Formula, Symmetry, Case, Theory, Remark, Result
gas-phase abstraction Ru(EtCp)(dmpd) + CH3 → Ru(CH3C(CH2)CHC(CH2)CH2)(EtCp) + CH4, -, "dmpd: 2,4-dimethylpentadienyl", ωB97M-V//ωB97X-D3(BJ), this method missed its lab check on activation energies, "activation enthalpy at 298 K (from separated reactants, doublet path) 44.8 kJ/mol"
Si dangling bond back-bonded to two Si and one O near the Al₂O₃/Si(001) interface, -, "0.6 Å into the Si from interface 2, the lower (001) face of Si against Al2O3, total charge +1, reaction: Si-H → bare Si + H in a nearby bond", HSE06, one path at one site in one model; this method missed its lab check, energy of the transition state relative to the neutral passivated site alone and a hole at the valence edge of Si 2.31 eV; energy of the final state relative to the neutral passivated site alone and a hole at the valence edge of Si 1.72 eV
α-quartz silica, P3₂21, "Cᵢ center, net spin 0 μB at charge +2 and 1 μB at charge +1", r2SCAN, the same atoms are lower as another defect; a lower electronic state was found; one charge is never the lowest (negative U); such energies were too low in their lab check, vertical emission energy if radiative (electron capture at charge +2) 2.20 eV; vertical photoionization energy (hole release from charge +2) 4.41 eV
polar orthorhombic (Pca21) Hf0.5Zr0.5O2 with Ti on 9.38% of the cation sites, -, "stress-free, one quasi-random Zr15Hf14Ti3O64 cell, lowest unconstrained path found for polarization reversal in 32 formula units", r2SCAN+rVV10, the saddle is unconfirmed, volume per cation site (at the transition state) 33.43 Å³; computed band gap (at the transition state) 3.75 eV